Calculated properties

Calculations on a Zn atom (bonded to 5 O; to 4 O without the defect; 2.69 Å from the defect) at interstitial H (charge -1; as a hydroxyl; nearest metals Zn at 2.5 Å, In at 2.7 Å, Zn at 2.7 Å, Ga at 3.0 Å and Zn at 3.2 Å) in amorphous InGaZnO4 with a low mass density of 5.24 g cm⁻³ with LAK on r²SCAN geometries (remark: such values missed their lab check; a learned potential made the glass; metals trap two of the electrons, and in HSE06 such forms are almost never as stable as charge +1; includes a lasting rearrangement of the glass) yield a nuclear quadrupole coupling constant C_Q of ⁶⁷Zn of -20.5 MHz.